Calculated properties

crystal	system	functional	remark	lower limit of log10 of the uptake rate on TiN(100) over that on SiO2 at 150 °C	lower limit of log10 of the uptake rate on TiN(100) over that on SiO2 at 250 °C	lower limit of log10 of the uptake rate on TiN(100) over that on SiO2 at 350 °C	upper limit of lg(R_TiN(100)/R_SiO2) at T = 150 °C	upper limit of lg(R_TiN(100)/R_SiO2) at T = 250 °C	upper limit of lg(R_TiN(100)/R_SiO2) at T = 350 °C
bare TiN(100) versus amorphous SiO2 with 4.1 OH per nm²	initial uptake of bis(ethylbenzene)molybdenum after the inhibitor acetylacetone (enol) (100 Pa; a layer with a one-molecule gap in each cell wherever it stays), precursor at 10 Pa	transition-state theory on rev-vdW-DF2//r2SCAN+rVV10 (no better than guessing on published processes)	this method missed its lab check on sticking probabilities; first steps on ideal surfaces, not a film's selectivity; one patch of a glass that a learned potential made; the limits are for a further step that takes 1 s or no time; the slab has a lower form; this approach missed its lab check on selectivity; uptake on SiO2 is rough; uptake on TiN(100) is rough	-17.4	-14.1	-11.8	-15.0	-9.5	-5.7